r2SCAN run on HfRuAl₅ intermetallic (space group P4/mmm) finished: optical absorption per unit volume of a small spherical particle in water between 400 and 700 nm = 16 μm²/μm³, optical absorption per unit volume of a small spherical particle in water between 700 and 1350 nm = 7.5 μm²/μm³
r2SCAN+rVV10 run on SrUP₂S₈ (space group P4₂/mbc) finished: formation enthalpy = -1.11 eV/atom
r2SCAN+rVV10 run on Ba3MgGa (space group Cmcm) finished: formation enthalpy = -0.19 eV/atom
r2SCAN run on ScRhSn₄ intermetallic (space group I4/mcm) finished: bulk resistivity times mean free path along the axis where the product is largest = 28.7 ×10⁻¹⁶ Ω m²
r2SCAN run on LaPdZnAl₂ intermetallic (space group Imm2) finished: La 5d projected DOS at the Fermi level (states/eV per La atom) = 1.06, La 4f projected DOS at the Fermi level (states/eV per La atom) = 0.088, Pd 4d projected DOS at the Fermi level (states/eV per Pd atom) = 0.21, Zn 3d projected DOS at the Fermi level (states/eV per Zn atom) = 0.012, Al 3p projected DOS at the Fermi level (states/eV per Al atom) = 0.44
r2SCAN run on LaNiCuGa₅ intermetallic (space group Imm2) finished: real relative permittivity (n² − k²) at 633 nm = -4.4, ε_2 at 633 nm = 29
r2SCAN+rVV10 run on KSc5Po8 (space group C2/m) finished: energy above hull (E_hull) = 2 meV/atom, energy of cohesion = 4.11 eV/atom, crystal density = 6.87 g/cm3, formation energy with SOC = -1.031 eV/atom
r2SCAN+rVV10 run on Ca₃PbCl₈ (calcium lead chloride) (space group R-3m) finished: cell volume per atom = 28.0 Å^3/atom
HSE06 run on manganese diselenide (MnSe₂) (space group R-3m) finished: calculated single-spin-channel band gap = 1.48 eV
r2SCAN run on SrRu2Sb2 (space group I4/mmm) finished: modulus of rigidity (G) = 47.4 GPa, Young's modulus of elasticity = 120 GPa, Poisson's coefficient ν = 0.27, crystal density = 7.81 g/cm3, bulk modulus (K) = 83.7 GPa, A^U = 0.38
r2SCAN run on KCoAu₃(CN)₆ (space group P312) finished: formation enthalpy = 0.14 eV/atom
r2SCAN run on DyTi₂Ga₄ intermetallic (space group I4/mmm) finished: formation enthalpy = -0.61 eV/atom